Simulation summary

At the the study of adsorption in HSE06+D4 (starting from r2SCAN's structures) level, the (0001) surface of V2Cd2C (P-3m1) shows an O* adsorption energy ΔE_ads (hybrid DFT, HSE06+D4) of 1.49 eV.
According to the study of adsorption in HSE06+D4 (starting from r2SCAN+rVV10's structures), the (40-3) surface of Cd2In2Te5 (C2) has an O* adsorption energy ΔE_ads (hybrid DFT, HSE06+D4) of 1.88 eV, a S* adsorption energy ΔE_ads (hybrid DFT, HSE06+D4) of 0.27 eV and an oxygen adsorption energy minus sulfur adsorption energy using HSE06 with the D4 dispersion correction of 1.61 eV.
At the the study of adsorption in HSE06+D4 (starting from r2SCAN's structures) level, the (010) surface of Sc2SiAs (Cmcm) shows an O* adsorption energy ΔE_ads (hybrid DFT, HSE06+D4) of 0.16 eV.
According to the study of adsorption in HSE06+D4 (starting from r2SCAN's structures), a (001)-oriented Sn3Pb5La2 surface (P4/mmm, No. 123) has an O* adsorption energy ΔE_ads (hybrid DFT, HSE06+D4) of 0.81 eV.
At the the study of adsorption in HSE06+D4 (starting from r2SCAN's structures) level, a (0001)-oriented Au3Ti3C2 surface (R-3m, No. 166) (remark: on one of two sides that nearly tie) shows an O* adsorption energy ΔE_ads (hybrid DFT, HSE06+D4) of 2.94 eV.
At the the study of adsorption in HSE06+D4 (starting from r2SCAN+rVV10's structures) level, the (100) surface of Cu3TaTe2Se2 (F-43m) shows an O* adsorption energy ΔE_ads (hybrid DFT, HSE06+D4) of 1.27 eV, a S* adsorption energy ΔE_ads (hybrid DFT, HSE06+D4) of 0.49 eV and an oxygen adsorption energy minus sulfur adsorption energy using HSE06 with the D4 dispersion correction of 0.78 eV.
According to the study of adsorption in HSE06+D4 (starting from r2SCAN's structures), a (001)-oriented Sr2Ba4C9 surface (C2/m, No. 12) has an O* adsorption energy ΔE_ads (hybrid DFT, HSE06+D4) of 0.07 eV, a S* adsorption energy ΔE_ads (hybrid DFT, HSE06+D4) of -1.90 eV and an oxygen adsorption energy minus sulfur adsorption energy using HSE06 with the D4 dispersion correction of 1.96 eV.
At the the study of adsorption in HSE06+D4 (starting from r2SCAN's structures) level, a (010)-oriented InMo5B5 surface (Cmmm, No. 65) shows an O* adsorption energy ΔE_ads (hybrid DFT, HSE06+D4) of 1.13 eV.
At the the study of adsorption in HSE06+D4 (starting from r2SCAN's structures) level, a (001)-oriented Sr4Ba2C9 surface (C2/m, No. 12) shows an O* adsorption energy ΔE_ads (hybrid DFT, HSE06+D4) of -0.40 eV.
At the the study of adsorption in HSE06+D4 (starting from r2SCAN's structures) level, the (010) surface of GaSiAs (Imm2) shows an O* adsorption energy ΔE_ads (hybrid DFT, HSE06+D4) of 1.24 eV, a S* adsorption energy ΔE_ads (hybrid DFT, HSE06+D4) of -0.19 eV and an oxygen adsorption energy minus sulfur adsorption energy using HSE06 with the D4 dispersion correction of 1.43 eV.
According to the study of adsorption in HSE06+D4 (starting from r2SCAN+rVV10's structures), the (110) surface of HgCd2Te3 (Cmc21) has an O* adsorption energy ΔE_ads (hybrid DFT, HSE06+D4) of 2.27 eV, a S* adsorption energy ΔE_ads (hybrid DFT, HSE06+D4) of 0.73 eV and an oxygen adsorption energy minus sulfur adsorption energy using HSE06 with the D4 dispersion correction of 1.53 eV.
At the the study of adsorption in HSE06+D4 (starting from r2SCAN's structures) level, a (010)-oriented SnPb2Y surface (Cmcm, No. 63) shows an O* adsorption energy ΔE_ads (hybrid DFT, HSE06+D4) of 0.31 eV.
According to the study of adsorption in HSE06+D4 (starting from r2SCAN's structures), a (011)-oriented CoNi3Te8 surface (Pmma, No. 51) has an O* adsorption energy ΔE_ads (hybrid DFT, HSE06+D4) of 1.49 eV.
According to the study of adsorption in HSE06+D4 (starting from r2SCAN+rVV10's structures), the (100) surface of wurtzite-derived Mg2SbN3 (Cmc21) has an O* adsorption energy ΔE_ads (hybrid DFT, HSE06+D4) of 1.83 eV, a S* adsorption energy ΔE_ads (hybrid DFT, HSE06+D4) of -0.53 eV and an oxygen adsorption energy minus sulfur adsorption energy using HSE06 with the D4 dispersion correction of 2.37 eV.
According to the study of adsorption in HSE06+D4 (starting from r2SCAN+rVV10's structures), a (100)-oriented GaIn3Sb4 surface (P-43m, No. 215) has an O* adsorption energy ΔE_ads (hybrid DFT, HSE06+D4) of 0.99 eV, a S* adsorption energy ΔE_ads (hybrid DFT, HSE06+D4) of -0.24 eV and an oxygen adsorption energy minus sulfur adsorption energy using HSE06 with the D4 dispersion correction of 1.24 eV.
According to the study of adsorption in HSE06+D4 (starting from r2SCAN's structures), a (111)-oriented InSc3O6 surface (Ia-3, No. 206) (slab: large) has an O* adsorption energy ΔE_ads (hybrid DFT, HSE06+D4) of 2.82 eV.
According to the study of adsorption in HSE06+D4 (starting from r2SCAN's structures), a (0001)-oriented W3TiKSi8N16 surface (P-6m2, No. 187) has an O* adsorption energy ΔE_ads (hybrid DFT, HSE06+D4) of 2.98 eV.
According to the study of adsorption in HSE06+D4 (starting from r2SCAN+rVV10's structures), a (001)-oriented Zn3CdSb2N6 surface (P2_1, No. 4) has an O* adsorption energy ΔE_ads (hybrid DFT, HSE06+D4) of 2.30 eV, a S* adsorption energy ΔE_ads (hybrid DFT, HSE06+D4) of -0.28 eV and an oxygen adsorption energy minus sulfur adsorption energy using HSE06 with the D4 dispersion correction of 2.57 eV.
At the the study of adsorption in HSE06+D4 (starting from r2SCAN's structures) level, a (001)-oriented SnRu6Ta5 surface (P2/m, No. 10) shows an O* adsorption energy ΔE_ads (hybrid DFT, HSE06+D4) of -2.66 eV.
At the the study of adsorption in HSE06+D4 (starting from r2SCAN's structures) level, a (102)-oriented stannite-type InZn2CuSe4 surface shows an O* adsorption energy ΔE_ads (hybrid DFT, HSE06+D4) of 2.36 eV, a S* adsorption energy ΔE_ads (hybrid DFT, HSE06+D4) of 0.65 eV and an oxygen adsorption energy minus sulfur adsorption energy using HSE06 with the D4 dispersion correction of 1.71 eV.
At the the study of adsorption in HSE06+D4 (starting from r2SCAN's structures) level, a (100)-oriented Rh2Te3O9 surface (Pnma, No. 62) shows an O* adsorption energy ΔE_ads (hybrid DFT, HSE06+D4) of 2.55 eV, an energy of adsorption of OH from the D4-corrected HSE06 hybrid functional of 0.45 eV and an oxygen adsorption energy minus OH adsorption energy from HSE06 with the D4 dispersion correction of 2.10 eV.
According to the study of adsorption in HSE06+D4 (starting from r2SCAN's structures), a (001)-oriented Fe2CuO4 surface (P4_122, No. 91) has an O* adsorption energy ΔE_ads (hybrid DFT, HSE06+D4) of 2.75 eV, an energy of adsorption of OH from the D4-corrected HSE06 hybrid functional of 0.57 eV and an oxygen adsorption energy minus OH adsorption energy from HSE06 with the D4 dispersion correction of 2.17 eV.
According to the study of adsorption in HSE06+D4 (starting from r2SCAN's structures), a (100)-oriented AlIn3P4 surface (P-43m, No. 215) has an O* adsorption energy ΔE_ads (hybrid DFT, HSE06+D4) of 0.15 eV, a S* adsorption energy ΔE_ads (hybrid DFT, HSE06+D4) of 0.01 eV and an oxygen adsorption energy minus sulfur adsorption energy using HSE06 with the D4 dispersion correction of 0.14 eV.
At the the study of adsorption in HSE06+D4 (starting from r2SCAN+rVV10's structures) level, a (100)-oriented kesterite SnCdAg2S4 surface shows an O* adsorption energy ΔE_ads (hybrid DFT, HSE06+D4) of 1.93 eV, a S* adsorption energy ΔE_ads (hybrid DFT, HSE06+D4) of -0.05 eV and an oxygen adsorption energy minus sulfur adsorption energy using HSE06 with the D4 dispersion correction of 1.98 eV.
At the the study of adsorption in HSE06+D4 (starting from r2SCAN's structures) level, a (0001)-oriented TaHf3NaC3S2 surface (R3m, No. 160) (remark: on one of two sides that nearly tie) shows an O* adsorption energy ΔE_ads (hybrid DFT, HSE06+D4) of 1.64 eV.
According to the study of adsorption in HSE06+D4 (starting from r2SCAN's structures), a (130)-oriented Au3Y surface (Cmcm, No. 63) has an O* adsorption energy ΔE_ads (hybrid DFT, HSE06+D4) of -1.40 eV.
At the the study of adsorption in HSE06+D4 (starting from r2SCAN's structures) level, a (001)-oriented Zn3Pd4Ti surface (P2_1/m, No. 11) (slab: large) shows an O* adsorption energy ΔE_ads (hybrid DFT, HSE06+D4) of 1.03 eV, an energy of adsorption of CO from the D4-corrected HSE06 hybrid functional of -1.06 eV and an oxygen adsorption energy minus CO adsorption energy from HSE06 with the D4 dispersion correction of 2.09 eV.